Computed values

Calculations on a nearest-neighbor Te_P–Si_Ga pair in GaP (charge +1, spin 1/2, about C3v symmetry, nucleus: P with 4 Ga at 2.36 to 2.37 Å, 5.88 Å from the atom with the most spin, mean of 6 alike) with PBEsol on HSE06 geometries (remark: this charge is never the stable one; rough, as it's sensitive to the k-mesh; the isotropic part lacks core polarization; in a test radical the isotropic part was over 25% off the all-electron value) yield an isotropic ³¹P hyperfine coupling a of 21.7 MHz and an axial ³¹P hyperfine coupling b (A∥ = a + 2b) of 1.06 MHz.